crystal & system & functional & remark & result \\
\hline
a-Ta2O5 surface, OH coverage 4.7 nm⁻² & reaction O-H* + O-Ti(OiPr)3* → (O)2Ti(OiPr)2* + iPrOH (later ligand exchange; following O-H* + Ti(OiPr)4 → O-Ti(OiPr)3* + iPrOH; the grafted Ti is bonded to two O and one OH of the surface), 1.27 nm² cell & RPBE//r²SCAN+rVV10 & not checked against measurements; one patch of a glass that a learned potential made & desorption energy of the gaseous product 0.54 eV \\
amorphous ternary oxide containing indium and zinc in a mole ratio of 1 to 3 & In atom (bonded to 6 O; 3.79 Å from the defect) at interstitial H (charge -1; as a hydroxyl; nearest metals In at 2.6 Å, Zn at 2.7 Å, In at 2.7 Å, Zn at 2.9 Å and Zn at 2.9 Å) & r2SCAN & such values missed their lab check, which had only other elements; a learned potential made the glass; it may ionize in a larger cell; metals trap two of the electrons, and in HSE06 such forms are almost never as stable as charge +1; includes a lasting rearrangement of the glass & ¹¹⁵In NMR quadrupolar coupling parameter C_Q 235 MHz; EFG tensor asymmetry 0.58 \\
first transition state in the aqueous oxidation of the Ge-Si bond of GeH2-Si on an edge of a ten-atom cage cut from silicon and capped with H, as on a (100) face, with Si elsewhere (a cluster model of SiGe) by peracetic acid & 3 further explicit waters, etchant at 1 mol/L, multistep oxidation; at this point: Si-O forms & ωB97M-V/SMD//B3LYP-D4 & - & Wiberg bond order (WBO) of the germanium–silicon bond to the leaving group 0.95; central Ge atomic charge (IAO) 0.07 e; IAO partial charge of the leaving silicon atom 0.28 e \\
O-covered Rh(111) at a coverage of 24.1 O atoms/nm², starting from the clean surface & removal of one surface atom as Rh(g), 0.75 nm² cell & rev-vdW-DF2//r²SCAN+rVV10 & not checked against measurements; a rebuilt layer, which a real surface needn't reach; an upper bound; r2SCAN+rVV10's magnetism here may be an artefact & energy cost of removal at the easiest site found, with any ligands abstracted from the surface 6.76 eV \\